According to r²SCAN+D3(BJ), NbWMo2S8 in Pmm2 (remark: doubtful) has a density of states within about 0.4 eV of the Fermi level of 0.252 states/eV per atom.
At the PET-OMat-S (machine-learned potential) level, Ag6NbVO8 in #5 shows a volume of 15.8 Å³ per atom.
According to DFT-PBE, the (10-10) surface of Pd6Ge2Si in P-62m (5.8 Å film) has a work function of 4.59 eV.
According to r²SCAN+rVV10, Cd on the Al site in LaYAl2O6 in #155 (on 1 of 8 sublattice sites) has a substitution energy of 8.61 eV.
At the MACE-MPA-0 (machine-learned potential) level, a neutral Mg vacancy in inverse spinel MgGa2O4 in Imma (28-atom cell, from the pure elements) shows a formation energy of 8.47 eV.
At the LAK level, the (010) surface of TiGeO4 in Cmmm (13.0 Å film) shows an electron affinity of 6.27 eV.
According to DFT (LDA), Si3C2Ge(100) in #44 (film thickness 8.1 Å) has an electron affinity of 5.02 eV.
At the DFT-PBEsol level, a neutral P-on-As antisite in BaRh2AsP in I4mm (25-atom cell) shows a density of states within about 0.4 eV of the Fermi level of 0.605 states/eV per atom.
According to DFT-PBEsol, CoCuAl2(110) in #123 (film thickness 4.0 Å) has a density of states within about 0.2 eV of the Fermi level of 0.760 states/eV per atom, a spin polarisation near the Fermi level of -30.63 % and a largest spin moment on one atom of 0.604 μB.
According to DFT-PBE, the (100) surface of D023 HfAl3 in I4/mmm (4.0 Å film) has a mean distance to the nearest neighbour of 2.709 Å, a distance between the film's outermost nuclei of 2.871 Å and a shortest distance between two atoms of 2.589 Å.
At the PET-OMAD-S (machine-learned potential) level, Ti2SeS(100) in #44 (film thickness 6.7 Å) shows a surface energy of 1.52 J/m².
At the DFT-r2SCAN level, Ba2SrCa15 in #12 shows a formation energy of 0.02 eV per atom.